DFT results

- non-crystalline In–Ga–Zn oxide with [In]:[Ga]:[Zn] = 1:3:6, Zn atom (bonded to 4 O; 3.46 Å from the defect) at an O vacancy with one H 3.6 Å away (charge -1; as H on metal; the missing O was bonded to 4 Zn; the metals nearest to the vacant site are Zn at 1.6 Å, In at 1.6 Å, Zn at 1.9 Å, Zn at 3.3 Å and Zn at 3.5 Å): HSE06 on r2SCAN geometries (remark: such values missed their lab check; a learned potential made the glass; metals trap two of the electrons, and in HSE06 such forms are almost never as stable as charge +1) C_Q(⁶⁷Zn) 20.2 MHz
- one H atom replacing one Si atom 5.3 Å under the Si-terminated (021) face of ZrSi2, axes c < a < b, H sits at the side of the vacancy, whose formation is included: rev-vdW-DF2 (remark: this method missed its lab check on pure metals) E_f(H_Si) with μ_H = ½ E(H2, g) and μ_Si from bulk Si 2.19 eV
- homogeneous gas reaction in which InCl3 and SiH2I2 swap ligands to yield InCl2I and SiH2ClI: transition-state theory with Eckart tunneling on PW6B95-D3(BJ)//ωB97X-D3(BJ) (remark: not checked against measurements) common logarithm of the high-pressure limiting rate coefficient in cm³ molecule⁻¹ s⁻¹ at 100 °C -17.6, common logarithm of the high-pressure limiting rate coefficient in cm³ molecule⁻¹ s⁻¹ at 200 °C -17.1, common logarithm of the high-pressure limiting rate coefficient in cm³ molecule⁻¹ s⁻¹ at 300 °C -16.7, common logarithm of the high-pressure limiting rate coefficient in cm³ molecule⁻¹ s⁻¹ at 400 °C -16.4
- α-aluminium oxide, missing O atom paired with Hf substituting for Al (v_O–Hf_Al), charge -2, spin 1/2, about C1 symmetry, nucleus: Al with 3 O at 1.78 to 1.88 Å, 2.57 Å from the atom with the most spin: r2SCAN on HSE06 geometries ²⁷Al quadrupolar coupling constant -15.0 MHz, spin density integrated over the atom's Voronoi cell 0.052 electrons
- gas-phase ligand exchange via proton transfer PtF6 + (CH3)3CNH2 → Pt((CH3)3CNH)F5 + HF: transition-state theory with Eckart tunneling on PW6B95-D3(BJ)//ωB97X-D3(BJ) (remark: the same calculation in ωB97M-V missed its lab check on rates; in ωB97M-V at 300 °C it's limited by collisions, so only an upper bound; overstated, as the saddle lies below the reactants; strong spin-orbit coupling is left out) common logarithm of the high-pressure limiting rate coefficient in cm³ molecule⁻¹ s⁻¹ at 100 °C -9.5, common logarithm of the high-pressure limiting rate coefficient in cm³ molecule⁻¹ s⁻¹ at 200 °C -9.5, common logarithm of the high-pressure limiting rate coefficient in cm³ molecule⁻¹ s⁻¹ at 300 °C -9.4, common logarithm of the high-pressure limiting rate coefficient in cm³ molecule⁻¹ s⁻¹ at 400 °C -9.4
- clean GaAs(110), surface As atom (bonded to 3 Ga, and to B of the adsorbate; 0.3 Å below the adsorbate-free surface's top heavy atom) beside intact adsorbed BCl3, at a coverage of 0.74/nm²: PBEsol ΔSCF on r2SCAN+rVV10 geometries (remark: its lab check passed, but had no case like this) As 3d5/2 binding energy shift relative to the substrate peak 0.43 eV
- α-cristobalite SiO2(101) with 4.9 single silanols per nm², band of the Si-O stretch of O bonded to La and Si (one mode per cell) at the reacting site after the step La-O-H* + HfCl4 → La-O-HfCl3* + HCl (earlier: LaCp3 binds at O-H and loses Cp as CpH, then H2O replaces the grafted group's Cp with OH, releasing CpH (twice)), 1.6 nm² cell: r2SCAN+rVV10 (remark: not checked against measurements; the product may have lower forms) I_IR per cell (E ⊥ surface) 39 km/mol
- reaction ScCp3* → Sc(cyclo[CCHCHCHCH])Cp2* + H* on Al/Sc-terminated Al3Sc(111) precovered with 6.9 H per nm², 2.03 nm² surface supercell: harmonic transition-state theory on r2SCAN+rVV10//rev-vdW-DF2 (remark: the same calculation in rev-vdW-DF2 missed its lab check on clean surfaces' barriers; the surface itself rearranges; the search may have missed a lower arrangement of the layer; only an estimate, as no saddle converged; may be too fast, as any rise to the separated fragments isn't counted) decadic logarithm of the forward rate coefficient in s⁻¹ at 200 °C 6.6, decadic logarithm of the forward rate coefficient in s⁻¹ at 300 °C 7.6, decadic logarithm of the forward rate coefficient in s⁻¹ at 400 °C 8.4
- (2×1)-reconstructed Ge(100) carrying one Cl on every dimer atom, removal of one surface atom as GeCl(g), surface unit cell of 1.28 nm²: r2SCAN+rVV10 (remark: not checked against measurements; an upper bound) energy cost of removal at the easiest site found, with any ligands abstracted from the surface 4.75 eV
- a-Al2O3-coated a-InGaZnO4, In atom (bonded to 5 O at 2.07 to 2.37 Å and 1 N at 2.29 Å; bonded to the added N; 0.5 Å into the amorphous Al2O3 from the interface) at an O vacancy with added N (charge +5; 1.8 Å into the amorphous Al2O3 from the interface) in a stack: HSE06 ΔSCF (remark: atoms' shifts narrowly missed their lab check; one small model of the interface; includes a wider rearrangement of the stack; an unsure alignment; atoms move off their sites; the band offset between the layers probably has the wrong sign) In 3d binding energy shift relative to the average inside the defect-free amorphous InGaZnO4 1.39 eV
- non-crystalline In–Ga–Zn oxide with [In]:[Ga]:[Zn] = 3:1:1, 98 O atoms, pristine structure from quench run 6: r²SCAN (remark: not checked against measurements; a learned potential made the glass) initial-state ΔBE(O 1s), avg. of the 16 atoms bonded to 3 In + 1 Zn vs. avg. of all O 0.00 eV, initial-state O 1s core-level shift (CLS) from the mean binding energy of all O sites, averaged over the 12 with 4 In nearest neighbours 0.05 eV, initial-state ΔBE(O 1s), avg. of the 6 atoms bonded to 1 In + 2 Ga vs. avg. of all O 0.06 eV, average initial-state O 1s XPS chemical shift from the overall mean binding energy for the 7 atoms coordinated to 1 In, 1 Ga and 1 Zn -0.13 eV
- clean, 2×1-reconstructed (001) face of silicon, band of the Sb-H stretch of SbH2 bonded to Si (the lower in wavenumber of 2 such; one mode per cell) at the reacting site after the step SbH3(g) → SbH2* + H* (at the two atoms of one dimer (bare Si and bare Si)), 2.4 nm² supercell: rev-vdW-DF2 (remark: not checked against measurements; the product may have lower forms) I_IR per cell (E ⊥ surface) 2.2 km/mol
- Al3Ni2 (P-3m1), interstitial He (He_i) diffusion, maximum over directions in the (001) plane, p(He) = 1 bar, assuming infinite dilution and no compound formation: r2SCAN+rVV10 + harmonic transition-state theory on rescaled r2SCAN geometries and vibrations (remark: not checked against measurements) log₁₀ of the permeability Φ (atoms m⁻¹ s⁻¹) at 100 °C -39.3, log₁₀ of the permeability Φ (atoms m⁻¹ s⁻¹) at 400 °C -14.2, log₁₀ of the permeability Φ (atoms m⁻¹ s⁻¹) at 800 °C -2.6
- amorphous InGaZnO4 generated with a cooling rate of 3 K/ps, nearest metal to an H on metal at an O vacancy holding one H (charge -1; with two electrons trapped on metals): HSE06 on r2SCAN geometries (remark: such values missed their lab check; a learned potential made the glass; most sites may ionize in a larger cell; some sites include a lasting rearrangement of the glass; most sites are probably less stable than at charge +1) site-averaged magnitude of the ⁷¹Ga NMR quadrupolar coupling C_Q (7 such Ga sites) 23.4 MHz, smallest magnitude of the ⁷¹Ga quadrupole coupling constant C_Q over 7 sites where the metal is Ga 12.5 MHz, ⁷¹Ga nuclear quadrupole coupling constant C_Q (largest absolute value, 7 sites with Ga in that position) 31.4 MHz, 1σ site-to-site scatter of the unsigned ⁷¹Ga quadrupole coupling C_Q (e²qQ/h) for 7 sites where the atom in question is Ga 6.6 MHz
- clean GaN(10-10), F atom (bonded to Ga of the surface; F-surface Ga 1.75 Å) of reacted SF6 (split into F3S (on N), F (on N) and 2 × F (on Ga)), at a coverage of 1.01/nm²: r2SCAN ΔSCF on r2SCAN+rVV10 geometries (remark: its lab check passed, but had no case like this; other products may be lower) BE(F 1s) relative to E_vac of the surface prior to adsorption (single-line experimental calibration) 688.48 eV
- hydroxylated monoclinic ZrO2(001), with 7.5 bridging OH per nm², reaction O-Zr(NMe2)3* + H2O → O-Zr(NMe2)2(OH)* + HNMe2 (co-reactant's ligand exchange; following O-H* + Zr(NMe2)4 → O-Zr(NMe2)3* + HNMe2; the grafted Zr is bonded to two O and one OH of the surface), 1.07 nm² cell: transition-state theory on HSE06-D3(BJ)//r2SCAN+rVV10 (remark: r2SCAN+rVV10 missed its lab check on barriers; a higher saddle may lie on the way; a lower path may exist; the barrier may be largely the molecule's release from another site) log10 of the reaction rate per free site (s⁻¹) from the gas phase at 1 Torr and 100 °C 4.0, log10 of the reaction rate per free site (s⁻¹) from the gas phase at 1 Torr and 200 °C 3.5, log10 of the reaction rate per free site (s⁻¹) from the gas phase at 1 Torr and 300 °C 3.2, log10 of the reaction rate per free site (s⁻¹) from the gas phase at 1 Torr and 400 °C 3.0, log10 k for the surface reaction of the adsorbed reactant (k in s⁻¹, 100 °C) 4.2, log10 k for the surface reaction of the adsorbed reactant (k in s⁻¹, 200 °C) 6.0